Calculated properties

| Formula | Symmetry | Method | Result |
|---|---|---|---|
| Cu<sub>2</sub>Au<sub>2</sub>Zn<sub>3</sub> | R-3m, No. 166 | DFT-r2SCAN | reflectance at 450 nm 50 %; reflectance at 550 nm 72 %; reflectance at 633 nm 84 %; reflectance at 650 nm 86 % |
| caesium hydrogen selenate | P2<sub>1</sub>/c, No. 14 | DFT-r2SCAN | electron band mass 0.61 m₀ |